Compound; Space group; System; Method; Remark; Result
diamond cubic Si; Fd-3m; Au on Si's site next to B on Si's site, charge +1, spin 1/2, about C3v symmetry, nucleus: Si with 4 Si at 2.35 to 2.38 Å, 6.2 Å from the atom with the most spin, mean of 3 alike; r2SCAN on HSE06 geometries; sensitive to the k-mesh; net spin on the atom (in its Voronoi cell) 0.025 electrons
GaInO₄Zn; P2/m; complex of a W dopant on an In site and a Zn vacancy, Ga and Zn ordered in rows, charge +2, spin 1/2, on the In site with 6 O at a mean 2.19 Å, about C1 symmetry, nucleus: W with 7 O at 1.80 to 2.38 Å, part of the defect, 4.26 Å from the atom with the most spin; r2SCAN on HSE06 geometries; not fully relaxed; net spin on the atom (in its Voronoi cell) 0.000 electrons
alpha-quartz O₂Si; P3₂21; Tc dopant on a Si site, charge +2, spin 1/2, about C2 symmetry, nucleus: Si with 4 O at 1.58 to 1.74 Å, 3.28 Å from the atom with the most spin, mean of 2 alike; PBEsol on HSE06 geometries; -; net spin on the atom (in its Voronoi cell) 0.003 electrons
β-Si3N4; P63/m; interstitial Ti, charge 0, spin 1, about Ci symmetry, nucleus: Si with 4 N at 1.73 to 1.74 Å, 3.47 Å from the atom with the most spin, mean of 2 alike, the lower in isotropic coupling's size of 2 such; r2SCAN on HSE06 geometries; this charge is never the stable one; net spin on the atom (in its Voronoi cell) 0.000 electrons
monoclinic HfO2; P21/c; Fe on Hf's site, charge -2, spin 2, about C1 symmetry, nucleus: Fe with 6 O at 2.09 to 2.32 Å, part of the defect and with the most spin; DD-PBE0 on HSE06 geometries; -; net spin on the atom (in its Voronoi cell) 3.726 electrons
zinc blende GeSi; -; germanium–silicon divacancy, an ordered alloy, charge -2, spin 1, about Cs symmetry, nucleus: Si with 3 Ge at 2.47 to 2.62 Å and 2 Si at 2.77 to 2.79 Å, 4.33 Å from the atom with the most spin; PBEsol on HSE06 geometries; not a gapped ground state in this method; net spin on the atom (in its Voronoi cell) 0.045 electrons
wurtzite GaN; -; complex of an O dopant on a N site and F at an interstitial site, charge +1, spin 1/2, about C1 symmetry, nucleus: F with 1 Ga at 1.84 Å, part of the defect, 2.18 Å from the atom with the most spin; HSE06; this charge is never the stable one; "net spin on the atom (in its Voronoi cell) 0.060 electrons; net s spin on the atom (in its PAW sphere) 0.003 electrons; net p spin on the atom (in its PAW sphere) 0.051 electrons"
alpha-Al₂O₃; R-3c; complex of a Si dopant on an Al site and an Al vacancy, charge 0, spin 1, about C1 symmetry, nucleus: Si with 6 O at 1.75 to 1.88 Å, part of the defect, 3.8 Å from the atom with the most spin; r2SCAN on HSE06 geometries; -; net spin on the atom (in its Voronoi cell) 0.000 electrons
4H-SiC; P63mc; As on Si's site next to a vacancy of C, 4H polytype, charge +2, spin 1/2, on the hexagonal site of C and the hexagonal site of Si, about C3v symmetry, nucleus: Si with 3 C at 1.84 to 1.85 Å, 3.18 Å from the atom with the most spin, mean of 3 alike; HSE06; -; "net spin on the atom (in its Voronoi cell) 0.118 electrons; net s spin on the atom (in its PAW sphere) 0.006 electrons; net p spin on the atom (in its PAW sphere) 0.035 electrons; net d spin on the atom (in its PAW sphere) 0.003 electrons"
N₂OSi₂; Cmc2₁; Fe dopant on a Si site, charge -1, spin 5/2, about C1 symmetry, nucleus: Si with 1 O at 1.63 Å and 3 N at 1.67 to 1.74 Å, 2.99 Å from the atom with the most spin; r2SCAN on HSE06 geometries; -; net spin on the atom (in its Voronoi cell) 0.017 electrons
Ge-I; -; interstitial Ge, at the measured lattice, charge +1, spin 1/2, about Cs symmetry, nucleus: Ge with 4 Ge at 2.41 to 2.55 Å, part of the defect and with the most spin; HSE06; this charge is never the stable one; "net spin on the atom (in its Voronoi cell) 0.393 electrons; net s spin on the atom (in its PAW sphere) 0.025 electrons; net p spin on the atom (in its PAW sphere) 0.194 electrons; net d spin on the atom (in its PAW sphere) 0.003 electrons"
C; Fd-3m; vacancy of C next to interstitial H, charge -1, spin 1, about C3v symmetry, nucleus: C with 3 C at 1.49 to 1.50 Å, with the most spin, mean of 3 alike; r2SCAN on HSE06 geometries; -; net spin on the atom (in its Voronoi cell) 0.489 electrons
HfO₄Zr; Pc; O vacancy, polar orthorhombic phase, Hf and Zr in alternate (001) planes, charge +1, spin 1/2, on the O site with 1 Hf and 2 Zr at a mean 2.11 Å, about C1 symmetry, nucleus: Hf with 6 O at 2.03 to 2.18 Å, 3.92 Å from the atom with the most spin; PBEsol on HSE06 geometries; -; net spin on the atom (in its Voronoi cell) 0.172 electrons
wurtzite AlN; -; Cl dopant on a N site, charge -1, spin 1/2, about Cs symmetry, nucleus: Al with 4 N at 1.87 to 1.90 Å, 5.22 Å from the atom with the most spin, mean of 2 alike; r2SCAN on HSE06 geometries; -; net spin on the atom (in its Voronoi cell) 0.003 electrons